Formula, System, Method, Remark, Energy relative to the wurtzite phase [meV per formula unit]
layered hexagonal (held flat) AlN with In on 12.5% of the cation sites and La on 12.5% of the cation sites, "stress-free, one quasi-random Al36In6La6N48 cell", DFT (r2SCAN), not checked against measurements, 311.3